r²SCAN+rVV10 predicts that monoclinic WTa4Se10 [Cm] has a mean Bader charge (Ta) of 1.66 e, a mean Bader charge (W) of 1.07 e and a mean Bader charge (Se) of -0.77 e.
r2SCAN meta-GGA gives orthorhombic Ni6CoCr [Amm2] a nearest neighbours (Co–Ni) of 2.45 Å, a nearest neighbours (Ni–Ni) of 2.46 Å and a nearest neighbours (Cr–Ni) of 2.48 Å.
r2SCAN meta-GGA predicts that orthorhombic GaCu5Pt2 [Pbam] has an electrons per atom (filled shells, Pt 5d) of 9.2, a band centre from the Fermi level (filled shells, Pt 5d) of -3.77 eV, an electrons per atom (filled shells, Cu 3d) of 9.8, a band centre from the Fermi level (filled shells, Cu 3d) of -2.93 eV, an electrons per atom (filled shells, Ga 4s) of 1.3 and a band centre from the Fermi level (filled shells, Ga 4s) of -7.61 eV.
r²SCAN+rVV10 gives monoclinic ZrLaTe3 [C2/m] an electrons per atom (filled shells, La 5d) of 2.0, an electrons per atom (filled shells, La 4f) of 0.2, a band centre from the Fermi level (filled shells, La 4f) of -2.01 eV, an electrons per atom (filled shells, Zr 4d) of 3.0, a band centre from the Fermi level (filled shells, Zr 4d) of -2.66 eV and an electrons per atom (filled shells, Te 5s) of 1.7.
r²SCAN+rVV10 shifted to the HSE06 gap predicts that SrCeBr6 [C2/c] has a calculated onset above band gap of 0.19 eV, an onset of direct absorption at 10 per μm of 2.87 eV, a direct absorption at 589 nm of 0.00 per μm and an efficiency of an ideal solar cell 0.5 μm thick by direct absorption of 8.0 %.
r²SCAN+U shifted to the HSE06 gap predicts that Ni3OF5 [Amm2] has a refractive index at long wavelengths of 1.69, an electronic permittivity of 2.85, a refractive index at 589 nm of 1.75, a birefringence at long wavelengths of 0.168, a birefringence at 589 nm of 0.231 and an onset of direct absorption at 1 per μm of 2.89 eV.
r2SCAN meta-GGA gives tetragonal Pd5RhBa8 [I-4] a mean Bader charge (Ba) of 1.10 e, a mean Bader charge (Rh) of -1.68 e and a mean Bader charge (Pd) of -1.43 e.
r2SCAN meta-GGA gives tetragonal Ga2ZnIr4Ni [P4/mmm] a permittivity at 633 nm (ε1) of 2.3 and a permittivity at 633 nm (ε2) of 23.
r²SCAN shifted to the HSE06 gap gives NH4LuP2O7 [P21/c] an onset of direct absorption at 1 per μm of 7.75 eV, a calculated onset above band gap of 0.79 eV, an onset of direct absorption at 10 per μm of 8.86 eV, a direct absorption at 589 nm of 0.00 per μm and an efficiency of an ideal solar cell 0.5 μm thick by direct absorption of 0.0 %.
r2SCAN meta-GGA gives ScTaCr4 [F-43m] a states at the Fermi level per eV per atom of its element (Sc 3d) of 0.18, a states at the Fermi level per eV per atom of its element (Ta 5d) of 0.19 and a states at the Fermi level per eV per atom of its element (Cr 3d) of 0.50.
r²SCAN+U predicts that orthorhombic caesium manganate [Pnma] has an elastic constant (C44) of 11.7 GPa, an elastic constant (C55) of 12.8 GPa and an elastic constant (C66) of 12.3 GPa.
r2SCAN meta-GGA predicts that Ba2Ag15Sn2 [R-3m] has a nearest neighbours (Ag–Ag) of 2.82 Å, a nearest neighbours (Sn–Sn) of 2.83 Å and a nearest neighbours (Ba–Ag) of 3.47 Å.
r2SCAN meta-GGA gives La2Mg3Ag4 [Cmce] a volume of 23 Å³ per atom.
r2SCAN meta-GGA gives tetragonal TaZrAs [I4/mmm] a states at the Fermi level of 0.45 per eV per atom.
r2SCAN meta-GGA gives tetragonal AgCuY4 [P4/mmm] a permittivity at 633 nm (ε1) of -3.6 and a permittivity at 633 nm (ε2) of 12.
HSE06 hybrid DFT gives monoclinic AcCe2K3S6 [C2/m] a calculated band gap of 3.2 eV.